Simulation summary

InZr3N2 [P63/mmc]
functional: r²SCAN
phonon-limited resistivity at 300 K along the best direction in r2SCAN: 87.97 μΩ cm
ratio of the highest to the lowest resistivity by direction in r2SCAN: 1.06
phonon-limited resistivity at 77 K by Ziman's formula in r2SCAN: 10.11 μΩ cm
rise of the phonon-limited resistivity with temperature at 300 K in r2SCAN: 0.407 % per K
Drude lifetime of the electrons at 300 K in r2SCAN: 7.6 fs
plasma energy in r2SCAN: 2.67 eV

orthorhombic NiScSi [No. 62]
functional: r²SCAN
phonon-limited resistivity at 300 K along the best direction in r2SCAN: 20.32 μΩ cm

orthorhombic Ni3RhSi4 [No. 31]
functional: r²SCAN
phonon-limited resistivity at 300 K along the best direction in r2SCAN: 17.57 μΩ cm

tetragonal N4NbTi4 [No. 87]
functional: r²SCAN
phonon-limited resistivity at 300 K along the best direction in r2SCAN: 32.23 μΩ cm

monoclinic CdSrTl [No. 12]
functional: r²SCAN
phonon-limited resistivity at 300 K along the best direction in r2SCAN: 34.72 μΩ cm

tetragonal AlLiPd6 [No. 123]
functional: r²SCAN
phonon-limited resistivity at 300 K along the best direction in r2SCAN: 15.72 μΩ cm

Zr5O2N5 [C2/m]
functional: r²SCAN
phonon-limited resistivity at 300 K along the best direction in r2SCAN: 26.27 μΩ cm

B1 vanadium(IV) carbide
functional: r²SCAN
phonon-limited resistivity at 300 K along the best direction in r2SCAN: 34.71 μΩ cm

ScNi2In [Fm-3m]
functional: r²SCAN
phonon-limited resistivity at 300 K along the best direction in r2SCAN: 14.39 μΩ cm
product of density and phonon-limited resistivity at 300 K: 110.0 μΩ cm g/cm³

tetragonal Ga4PtSi2Tb2 [No. 139]
functional: r²SCAN
phonon-limited resistivity at 300 K along the best direction in r2SCAN: 26.00 μΩ cm

KAu3In4 [C2/m]
functional: r²SCAN
phonon-limited resistivity at 300 K along the best direction in r2SCAN: 21.57 μΩ cm
ratio of the highest to the lowest resistivity by direction in r2SCAN: 1.89
phonon-limited resistivity at 77 K by Ziman's formula in r2SCAN: 7.33 μΩ cm
rise of the phonon-limited resistivity with temperature at 300 K in r2SCAN: 0.338 % per K
Drude lifetime of the electrons at 300 K in r2SCAN: 5.1 fs
plasma energy in r2SCAN: 5.58 eV

monoclinic Co2NZr6 [No. 14]
functional: r²SCAN
phonon-limited resistivity at 300 K along the best direction in r2SCAN: 174.42 μΩ cm

orthorhombic BiSc3Te2 [No. 71]
functional: r²SCAN
phonon-limited resistivity at 300 K along the best direction in r2SCAN: 39.60 μΩ cm

orthorhombic N2Ti4Zn [No. 63]
functional: r²SCAN
phonon-limited resistivity at 300 K along the best direction in r2SCAN: 18.63 μΩ cm

SrMgIn3 [I-4m2]
functional: r²SCAN
phonon-limited resistivity at 300 K along the best direction in r2SCAN: 15.58 μΩ cm

HfZr2C3 [P-3m1]
functional: r²SCAN
phonon-limited resistivity at 300 K along the best direction in r2SCAN: 16.13 μΩ cm
ratio of the highest to the lowest resistivity by direction in r2SCAN: 1.01
phonon-limited resistivity at 77 K by Ziman's formula in r2SCAN: 0.93 μΩ cm
rise of the phonon-limited resistivity with temperature at 300 K in r2SCAN: 0.507 % per K
Drude lifetime of the electrons at 300 K in r2SCAN: 26.6 fs
plasma energy in r2SCAN: 3.37 eV